crystal	symmetry	case	method	E_vac − E_CBM [eV]
RbY(SeO3)Cl2(010)	P-1	O termination above Cl, from the bulk band edges	DFT-HSE06	2.03